Q: What does ωB97M-V/SMD//B3LYP-D4 give for the fourth transition state in the aqueous cleavage of the Si-P bond of SiF3-PH2 (a cluster model of phosphorus-doped silicon) by HF2⁻ (3 further explicit waters, etchant at 1 mol/L, associative path; at this point: Si-P breaks)?
A: The Wiberg bond index of the Si–P bond to the leaving group is 0.06, the intrinsic atomic orbital partial charge on the central silicon atom is 2.08 e and the IAO partial charge of the leaving phosphorus atom is 0.05 e.